* MgSi2O5 (Cmcm), (001) surface, 19.2 Å film: rVV10 EA 4.00 eV
* Tl<sub>2</sub>Pd<sub>3</sub>Se<sub>4</sub> (thallium palladium selenide) (Fmmm), (001) slab, t<sub>film</sub> = 12.0 Å: DFT-LDA EA 4.30 eV
* BiAlTe3 (P21/m), (110) surface, 11.1 Å film: r2SCAN meta-GGA EA 4.22 eV
* KTiPSe5 (C2/m), (001) surface, 13.1 Å film: HSE06 hybrid DFT EA 4.24 eV
* Mg<sub>2</sub>Cd<sub>2</sub>HgS<sub>5</sub> (magnesium cadmium mercury sulfide) (Cm), (010) slab, t<sub>film</sub> = 8.2 Å: PBEsol+D3(BJ) EA 4.15 eV
* CaMgSb<sub>2</sub> (calcium magnesium antimonide) (Pmmn), (100) slab, t<sub>film</sub> = 8.7 Å: HISS EA 3.56 eV
* AuSrSbTe<sub>3</sub> (P2<sub>1</sub>/m), (010) slab, t<sub>film</sub> = 6.6 Å: HSE06 hybrid DFT EA 3.59 eV
* iron(II) diphosphate (P2<sub>1</sub>/c), (010) slab, t<sub>film</sub> = 9.8 Å: GAM EA 4.27 eV
* Cs2PbCl2Br2 (I4/mmm), (100) surface, 5.6 Å film: HSE06 hybrid DFT EA 1.76 eV
* nickel disulphide, ultrathin sheet: DFT-LDA EA 4.74 eV
* ZnCd<sub>4</sub>S<sub>4</sub>Se (Imm2), (010) slab, t<sub>film</sub> = 4.1 Å: vdW-DF-C09 EA 3.49 eV
* AlB<sub>2</sub>N<sub>2</sub>P (I-4m2), (100) slab, t<sub>film</sub> = 5.9 Å: HISS (remark: doubtful: the cells may differ in a second way, such as a distortion that only some of them made, so their differences needn't come from the stated change) EA 3.41 eV
* TiRb<sub>2</sub>Br<sub>4</sub>I<sub>2</sub> (C2/m), (001) slab, t<sub>film</sub> = 12.4 Å: r2SCAN meta-GGA EA 4.62 eV
* WAlN2 (P3m1), (11-20) surface, 6.0 Å film: HSE06 hybrid DFT EA 3.57 eV
* HfSn2GeO8 (Cmmm), (010) surface, 10.0 Å film: HSE06 hybrid DFT EA 5.22 eV
* (010) orthorhombic PbN3Br surface (Pnma), 4.2 Å film: WC EA 3.40 eV